Crystal	Symmetry	System	Functional	Modulus of the Burgers vector for this slip [Å]
CoSn	P6/mmm	slip by [0001] on (11-20), between atomic planes 1.31 Å apart	r²SCAN	4.190